At the the RPA on the spins' coupling (on r2SCAN+U's orbitals) level, 4H-MnBaO₃ shows a RPA energy difference ΔE = E(AFM) − E(FM) of -99 meV per magnetic atom.